Calculated properties

In the lab, SiC (phase not stated) shows a work function of 3.5 eV (effective Richardson value, thermionic emission). We ran PBE+D3(BJ) on a (10-10)-oriented surface of SiC in No. 194 (7.5 Å thick film) and found that its electron work function is 6.03 eV.

We ran PBEsol on B5N3As2 in R3m and found that its heat of formation is -0.14 eV per atom.

We ran LDA on a (101)-oriented surface of Bi2O2Se in No. 139 (7.4 Å thick film) and found that its conduction band minimum below the vacuum level is 3.45 eV.

We ran PBEsol on Al substituting for As in Na2MnCoAs2 in P-4m2 (1 in 8) and found that its near-Fermi-level density of states (DOS, window half-width ≈ 0.4 eV) is 0.558 states/eV per atom and its spin polarisation near the Fermi level is -9.67 %.